Computed values

Compound	Space group	System	Method	Remark	PAW-sphere p spin population of the atom [electrons]
alpha-quartz O₂Si	P3₂21, trigonal	(N_{O} + P_{Si}) complex, charge +1, spin 1/2, about C1 symmetry, nucleus: O with 1 P at 1.53 Å and 1 Si at 1.67 Å, 2.52 Å from the atom with the most spin	hybrid DFT (HSE06)	-	0.034
monoclinic HfO₂	-	Oᵢ defect, charge -1, spin 1/2, about C1 symmetry, nucleus: O with 3 Hf at 2.04 to 2.14 Å, 2.51 Å from the atom with the most spin	hybrid DFT (HSE06)	this charge is never the stable one	0.028